First-principles data

Crystal & Symmetry & Theory & Result \\
\hline
LuNb2O8Rb3 & P-3m1 & r²SCAN & mass density 4.80 g/cm³; energy above the convex hull of competing phases -3 meV atom⁻¹; cohesion energy 5.82 eV per atom \\
P2SZn4 & P43212 & r²SCAN+rVV10 & bulk modulus 77 GPa \\